Computed values

When Sc2O3 (bixbyite, Ia-3) is measured, the band gap is 6.3 eV. Gd2S3-type Sc2O3 in Pnma was studied in HSE06 hybrid DFT, where its calculated band gap equals 3.97 eV.